Computed values

- Ca₂Pt₂Si (Fdd2, no. 43): r2SCAN mean Bader charge on calcium atoms 1.40 e, mean Bader charge on platinum atoms -1.60 e, mean Bader charge on silicon atoms 0.40 e
- ordered CdSe₀.₇₅S₀.₂₅ (Pmn2₁, no. 31): r2SCAN+rVV10 mean Bader charge on cadmium atoms 0.85 e, mean Bader charge on selenium atoms -0.82 e, mean Bader charge on sulfur atoms -0.93 e
- Nb2Co3Ir3 (Pm): r2SCAN mean Bader charge on niobium atoms 1.47 e, mean Bader charge on cobalt atoms 0.00 e, mean Bader charge on iridium atoms -0.97 e
- Y₄CON₂ (I4/mmm, no. 139): r2SCAN mean Bader charge on yttrium atoms 1.93 e, mean Bader charge on carbon atoms -2.23 e, mean Bader charge on oxygen atoms -1.52 e, mean Bader charge on nitrogen atoms -1.98 e
- iron antimonate (Cmmm, no. 65): r2SCAN+U mean Bader charge on iron atoms 2.01 e, mean Bader charge on antimony atoms 3.08 e, mean Bader charge on oxygen atoms -1.27 e
- ordered Ba₀.₂Sr₀.₄Ca₀.₄F₂ (I4/mmm, no. 139): r2SCAN mean Bader charge on barium atoms 1.70 e, mean Bader charge on strontium atoms 1.72 e, mean Bader charge on calcium atoms 1.71 e, mean Bader charge on fluorine atoms -0.86 e
- Sr₂PdTiO₆ (Fm3̄m, no. 225): r2SCAN mean Bader charge on strontium atoms 1.64 e, mean Bader charge on palladium atoms 1.57 e, mean Bader charge on titanium atoms 2.31 e, mean Bader charge on oxygen atoms -1.19 e
- GdB₂C₂ (P4/mbm, no. 127): r2SCAN mean Bader charge on gadolinium atoms 1.74 e, mean Bader charge on boron atoms 1.73 e, mean Bader charge on carbon atoms -2.60 e
- MgPdRh₂O₆ (Cmmm, no. 65): r2SCAN mean Bader charge on magnesium atoms 1.77 e, mean Bader charge on palladium atoms 1.05 e, mean Bader charge on rhodium atoms 1.61 e, mean Bader charge on oxygen atoms -1.01 e
- SrCo₂Zn₃ (P6/mmm, no. 191): r2SCAN mean Bader charge on strontium atoms 1.33 e, mean Bader charge on cobalt atoms -0.29 e, mean Bader charge on zinc atoms -0.25 e
- Cs₂RbBAs₂ (C2/c, no. 15): r2SCAN+rVV10 mean Bader charge on cesium atoms 0.72 e, mean Bader charge on rubidium atoms 0.78 e, mean Bader charge on boron atoms -0.28 e, mean Bader charge on arsenic atoms -0.98 e
- Ba₃In₄Sn₂ (C2/m, no. 12): r2SCAN mean Bader charge on barium atoms 1.25 e, mean Bader charge on indium atoms -0.46 e, mean Bader charge on tin atoms -0.96 e
- C₁₇H₁₆N₂O₅ (Cc, no. 9): r2SCAN+rVV10 mean Bader charge on carbon atoms 0.19 e, mean Bader charge on hydrogen atoms 0.08 e, mean Bader charge on oxygen atoms -0.83 e, mean Bader charge on nitrogen atoms -0.14 e
- PtSn₂Bi₂Se₂ (C2/m, no. 12): r2SCAN+rVV10 mean Bader charge on platinum atoms -1.11 e, mean Bader charge on tin atoms 0.61 e, mean Bader charge on bismuth atoms 0.69 e, mean Bader charge on selenium atoms -0.75 e
- Y₄CoCr₃O₁₂ (P1̄, no. 2): r2SCAN+U mean Bader charge on yttrium atoms 2.24 e, mean Bader charge on cobalt atoms 1.53 e, mean Bader charge on chromium atoms 1.85 e, mean Bader charge on oxygen atoms -1.34 e
- Li₃OsCl₈ (C222, no. 21): r2SCAN mean Bader charge on lithium atoms 0.91 e, mean Bader charge on osmium atoms 1.71 e, mean Bader charge on chlorine atoms -0.56 e
- K₂Sc₂SnS₆ (C2/m, no. 12): r2SCAN+rVV10 mean Bader charge on potassium atoms 0.82 e, mean Bader charge on scandium atoms 1.89 e, mean Bader charge on tin atoms 1.73 e, mean Bader charge on sulfur atoms -1.19 e
- Tl₂AgYBr₆ (P2₁/c, no. 14): r2SCAN+rVV10 mean Bader charge on thallium atoms 0.71 e, mean Bader charge on silver atoms 0.56 e, mean Bader charge on yttrium atoms 2.08 e, mean Bader charge on bromine atoms -0.68 e
- Y₃Mg₃Pd₂Al (P6̄2m, no. 189): r2SCAN mean Bader charge on yttrium atoms 1.55 e, mean Bader charge on magnesium atoms 1.31 e, mean Bader charge on palladium atoms -2.74 e, mean Bader charge on aluminum atoms -3.11 e
- IrIn₂Sn (Cmcm, no. 63): r2SCAN mean Bader charge on iridium atoms -1.28 e, mean Bader charge on indium atoms 0.37 e, mean Bader charge on tin atoms 0.54 e
- C₉H₂₄Cl₂N₂O (P1̄, no. 2): r2SCAN+rVV10 mean Bader charge on carbon atoms 0.17 e, mean Bader charge on hydrogen atoms 0.14 e, mean Bader charge on oxygen atoms -1.18 e, mean Bader charge on nitrogen atoms -1.12 e, mean Bader charge on chlorine atoms -0.77 e
- LiVO₂(IO₃)₂ (P2₁/c, no. 14): r2SCAN mean Bader charge on lithium atoms 0.91 e, mean Bader charge on vanadium atoms 2.28 e, mean Bader charge on iodine atoms 2.76 e, mean Bader charge on oxygen atoms -1.09 e
- NiVTe₄ (C2/m, no. 12): r2SCAN+rVV10 mean Bader charge on nickel atoms 0.11 e, mean Bader charge on vanadium atoms 1.10 e, mean Bader charge on tellurium atoms -0.30 e
- LiIn₂SnBr₅ (Cmc2₁, no. 36): r2SCAN+rVV10 mean Bader charge on lithium atoms 0.89 e, mean Bader charge on indium atoms 0.74 e, mean Bader charge on tin atoms 1.17 e, mean Bader charge on bromine atoms -0.71 e